Task: estimate the ωB97X-D3(BJ) result for gaseous Rh(CH2CHCH2)2I.
Answer: net dipole moment 6.06 D

Q: What does ωB97M-V without VV10//ωB97X-D3(BJ) give for gaseous WCl5(NCMe) (name: (acetonitrile)pentachlorotungsten)?
A: The net dipole moment is 8.56 D.

Task: estimate the scalar-relativistic r2SCAN result for the Si–Ru pair (neutral atoms, isolated) (lowest electronic state found, positive when Ru carries the partial positive charge).
Answer: dipole moment function μ(R) at R = 1.8 Å 0.87 D and dipole moment function μ(R) at R = 2 Å 1.21 D

Q: What does PBE0-D3(BJ) give for gaseous Ti(CH2Ph)(NMe2)3?
A: The magnitude of the dipole moment is 2.33 D, the highest occupied molecular orbital eigenvalue, ε_HOMO is -5.61 eV, the computed E_gap (HOMO-LUMO) is 4.99 eV, the zero-point vibrational correction is 953.0 kJ mol⁻¹, the S° at T = 298 K is 636 J/(mol K) and the strongest IR band position (harmonic) is 2975 cm-1.

Q: What does scalar-relativistic r2SCAN give for the Rh–Cd pair (neutral atoms, isolated) (lowest electronic state found, positive when Cd carries the partial positive charge)?
A: The dipole moment function μ(R) at R = 1.4 Å is -1.06 D, the dipole moment function μ(R) at R = 1.5 Å is -1.14 D, the dipole moment function μ(R) at R = 1.6 Å is -0.98 D, the dipole moment function μ(R) at R = 1.8 Å is -0.50 D, the dipole moment function μ(R) at R = 2 Å is -0.10 D and the dipole moment function μ(R) at R = 2.2 Å is -0.19 D.

Q: What does PBE0-D3(BJ) give for gaseous NbCl5(thf) (thf: tetrahydrofuran)?
A: The magnitude of the dipole moment is 5.81 D, the highest occupied molecular orbital eigenvalue, ε_HOMO is -8.31 eV, the computed E_gap (HOMO-LUMO) is 4.56 eV, the zero-point vibrational correction is 332.0 kJ mol⁻¹, the S° at T = 298 K is 517 J/(mol K) and the strongest IR band position (harmonic) is 383 cm-1.

Task: estimate the PBE0-D3(BJ) result for gaseous AsH2(OH).
Answer: magnitude of the dipole moment 1.63 D, highest occupied molecular orbital eigenvalue, ε_HOMO -7.93 eV, computed E_gap (HOMO-LUMO) 7.05 eV, zero-point vibrational correction 76.5 kJ mol⁻¹, S° at T = 298 K 263 J/(mol K) and strongest IR band position (harmonic) 2137 cm-1

Task: estimate the ωB97X-D3(BJ) result for gaseous Pt(SiH3)(CH3)(cod) (cod: 1,5-cyclooctadiene).
Answer: net dipole moment 5.36 D

Task: estimate the PBE0-D3(BJ) result for gaseous HfCl3(NC4H8) (NC4H8: pyrrolidino).
Answer: magnitude of the dipole moment 3.60 D, highest occupied molecular orbital eigenvalue, ε_HOMO -7.26 eV, computed E_gap (HOMO-LUMO) 5.85 eV, zero-point vibrational correction 321.6 kJ mol⁻¹, S° at T = 298 K 478 J/(mol K) and strongest IR band position (harmonic) 1021 cm-1

Q: What does scalar-relativistic r2SCAN give for the Ti–Ag pair (neutral atoms, isolated) (lowest electronic state found, positive when Ag carries the partial positive charge)?
A: The dipole moment function μ(R) at R = 2 Å is -1.80 D, the dipole moment function μ(R) at R = 2.2 Å is -1.90 D and the dipole moment function μ(R) at R = 2.4 Å is -2.05 D.

Q: What does ωB97M-V without VV10//ωB97X-D3(BJ) give for gaseous TaCl(OMe) (name: chloro(methoxo)tantalum) (remark: a ground state's spin is unsure; spin-contaminated)?
A: The net dipole moment is 3.56 D.

Task: estimate the ωB97M-V without VV10//ωB97X-D3(BJ) result for gaseous CF3CHFCF3 (name: 1,1,1,2,3,3,3-heptafluoropropane).
Answer: net dipole moment 1.41 D and static isotropic electronic polarizability α_iso 6.67 Å3